Simulation summary

Zr3Cu2NiGa3 in P-62m / DFT-PBEsol / minimum optical phonon frequency ω_min at the Γ point (imaginary modes negative): 131.0 cm⁻¹ / 300 K lattice-scattering resistivity in the basal plane: 77.98 uOhm cm / c-axis ρ_e-ph at 300 K: 36.98 uOhm cm / electron-phonon coupling strength λ: 0.266 / conduction-electron mean free path at 300 K: 4.810 nm
1T-HfS2 in P-3m1, +1.5% shear strain between [1-100] and [11-20] / rVV10 / minimum optical phonon frequency ω_min at the Γ point (imaginary modes negative): 134.8 cm⁻¹ / isotropic average of the lattice thermal conductivity tensor at 300 K: 10.28 W m-1 K-1 / lattice thermal conductivity perpendicular to the c axis at 300 K: 13.84 W m-1 K-1 / average lattice thermal conductivity of the isotopically pure crystal at 300 K: 10.34 W m-1 K-1
tetragonal tantalum monophosphide in No. 109 / DFT-r2SCAN / minimum optical phonon frequency ω_min at the Γ point (imaginary modes negative): 142.6 cm⁻¹
tetragonal BaSe₂S in No. 113, -3% uniaxial strain along [100], other dimensions held / DFT-PBEsol / minimum optical phonon frequency ω_min at the Γ point (imaginary modes negative): 67.70 cm⁻¹
γ-TiCu, +1.5% biaxial strain in the (110) plane / DFT-HSE06 / minimum optical phonon frequency ω_min at the Γ point (imaginary modes negative): 168.5 cm⁻¹
TaNi in P4/nmm / HISS / minimum optical phonon frequency ω_min at the Γ point (imaginary modes negative): 150.8 cm⁻¹
cubic WFe₂ in No. 227 / DFT-PBEsol / minimum optical phonon frequency ω_min at the Γ point (imaginary modes negative): 86.69 cm⁻¹
tetragonal LiFeCl₄ in No. 82 / DFT-HSE06 (remark: doubtful: it relaxed to a cell whose proportions differ from the given one's by over 8%) / minimum optical phonon frequency ω_min at the Γ point (imaginary modes negative): 44.25 cm⁻¹
monoclinic Pb₃SnS₄ in No. 12, +1.5% biaxial strain in the (001) plane / SevenNet-l3i5 (machine-learned potential) / minimum optical phonon frequency ω_min at the Γ point (imaginary modes negative): -59.01 cm⁻¹
cubic SrAlO₃ in No. 221, +4.5% shear strain between [110] and [001] / DFT-PBEsol / minimum optical phonon frequency ω_min at the Γ point (imaginary modes negative): 176.1 cm⁻¹
orthorhombic YSeI in No. 59, on the lattice of YSI / r²SCAN+D3(BJ) / minimum optical phonon frequency ω_min at the Γ point (imaginary modes negative): 38.54 cm⁻¹
monoclinic In₂GaAlP₄ in No. 6, -3% uniaxial strain along [010], other dimensions held / DFT-r2SCAN / minimum optical phonon frequency ω_min at the Γ point (imaginary modes negative): 52.90 cm⁻¹
cubic VFeCoGa in No. 216 / DFT-r2SCAN (remark: doubtful) / minimum optical phonon frequency ω_min at the Γ point (imaginary modes negative): 217.7 cm⁻¹
K3RbAu2Sb2 in Pm / DFT-r2SCAN / minimum optical phonon frequency ω_min at the Γ point (imaginary modes negative): 33.92 cm⁻¹
rhombohedral NiSnF₆ in No. 148, -3% uniaxial strain along [0001] / vdW-DF-C09 (remark: doubtful: it relaxed to a cell whose proportions differ from the given one's by over 8%) / minimum optical phonon frequency ω_min at the Γ point (imaginary modes negative): 142.1 cm⁻¹
hexagonal Hf₆PtAl₂ in No. 189, -3% biaxial strain in the (11-20) plane, other dimensions held / DFT-r2SCAN / minimum optical phonon frequency ω_min at the Γ point (imaginary modes negative): 85.53 cm⁻¹
CaCo2Si2 in I4/mmm, +1.2% biaxial strain in the (001) plane / DFT-HSE06 / minimum optical phonon frequency ω_min at the Γ point (imaginary modes negative): 211.4 cm⁻¹
MoCuNi2 in I-4m2 / MACE-MPA-0 (machine-learned potential) / minimum optical phonon frequency ω_min at the Γ point (imaginary modes negative): 147.8 cm⁻¹
rhombohedral TaV₂MoO₆ in No. 146 / SevenNet-l3i5 (machine-learned potential) / minimum optical phonon frequency ω_min at the Γ point (imaginary modes negative): 139.5 cm⁻¹
orthorhombic InAl₂P₃ in No. 71, on the lattice of GaAl2P3 / HSE03 / minimum optical phonon frequency ω_min at the Γ point (imaginary modes negative): 84.04 cm⁻¹
hexagonal xenon in No. 194, at 1.5 GPa / rVV10 / minimum optical phonon frequency ω_min at the Γ point (imaginary modes negative): 34.48 cm⁻¹
monoclinic NaLiH₄O₂BrI in No. 6, at 2 GPa / r²SCAN+D3(BJ) / minimum optical phonon frequency ω_min at the Γ point (imaginary modes negative): 64.16 cm⁻¹ / one-third of the trace of the high-frequency dielectric tensor: 2.917 / n_avg (long-wavelength limit, mean over directions): 1.708
tetragonal LaScGa₂ in No. 123, +0.5% uniaxial strain along [001] / PET-MAD-S 1.6 (machine-learned potential) / minimum optical phonon frequency ω_min at the Γ point (imaginary modes negative): 74.85 cm⁻¹
rhombohedral RbIrS₂ in No. 166 / DFT-r2SCAN / minimum optical phonon frequency ω_min at the Γ point (imaginary modes negative): 78.07 cm⁻¹ / one-third of the trace of the high-frequency dielectric tensor: 7.873 / n_avg (long-wavelength limit, mean over directions): 2.806